Computed values

Ba2Pd2Sn (0 1 1) (#71); r2SCAN+rVV10; vacuum work function 2.27 eV
ordered Ta0.5Nb0.5 (1 1 3) (#65); r2SCAN meta-GGA; vacuum work function 3.87 eV
Sc3Ru2Au (11-20) (#164); r2SCAN meta-GGA; vacuum work function 4.08 eV
ordered W0.25Mo0.75 (1 1 0) (#225); r2SCAN meta-GGA; vacuum work function 4.63 eV
Ti2Si (1 1 2) (#140); r2SCAN meta-GGA; vacuum work function 3.67 eV
Co2Ge3 (0 1 0) (#15); r2SCAN meta-GGA; vacuum work function 4.59 eV
MoCoB (0 0 1) (#62), NSP calculation; r2SCAN meta-GGA; vacuum work function 4.63 eV
Pt2Si (I4/mmm), (101) surface; r2SCAN meta-GGA; vacuum work function 4.96 eV; vs measured: Pt2Si (I4/mmm): work function = 5.6 eV